DFT results

We ran HSE06 on ZnCdS₂ (space group P4/mmm) (remark: doubtful: the cell and its end members may not have kept one structure) and found that its excess enthalpy over a mechanical mixture of Fm-3m CdS and Fm-3m ZnS is 53.31 meV atom⁻¹.